Calculated properties

rock salt SnAs / SCAN / volume 23.7 Å³ per atom
ordered K0.5Li0.5O (P63/mmc) / MACE-MPA-0+D3(BJ) (machine-learned potential) / elastic constant C11 44.67 GPa / elastic constant C12 150.1 GPa / elastic constant C13 14.88 GPa / elastic constant C33 88.06 GPa / elastic constant C44 23.80 GPa
Pb2TiSnO6 (Pmm2), -0.75% equibiaxial strain in (100) / DFT-PBE / volume 13.7 Å³ per atom
WSSe, two-dimensional (2D) nanosheet / HSEsol / computed band gap 2.40 eV
LaTe (Fm-3m), cell parameters taken from YTe / PET-MAD-S 1.6 (machine-learned potential) / shear modulus (Hill average) 34.99 GPa / Young's modulus (Hill average) 94.09 GPa / elastic constant C11 265.7 GPa / elastic constant C12 18.57 GPa / elastic constant C44 9.40 GPa
SnSSe, two-dimensional (2D) nanosheet / DFT-PBE / ionization energy 6.20 eV
TiNbGe4 (F222) / DFT-r2SCAN / lattice constant a 5.015 Å / lattice constant b 8.675 Å / lattice constant c 8.821 Å / density 7.464 g/cm³ / mean distance to the nearest neighbour 2.627 Å / shortest distance from Ti to its first shell of neighbours 2.643 Å
Mn2Fe3Ni5 (P2/m), +3% biaxial strain in the (001) plane / MEAM (force field) (remark: doubtful: it relaxed to a cell whose proportions differ from the given one's by over 8%) / energy relative to the unstrained cell 16.47 meV/atom / mean in-plane stress, positive in tension 7.266 GPa
NiMoP2 (P63/mmc), -1.2% [0001] uniaxial strain / DFT (LDA) / volume 12.9 Å³ per atom
Ge2SiC (P3m1), +3% biaxial strain in the (0001) plane / RPBE / computed band gap 0.00 eV
MgCd2S2Se (P3m1) / DFT (LDA) / volume 24.6 Å³ per atom
LaFeNi4 (P-6m2), +2.4% equibiaxial strain in (11-20) / CHGNet 0.3.0 (machine-learned potential) / energy relative to the unstrained cell 8.397 meV/atom / mean in-plane stress, positive in tension 3.969 GPa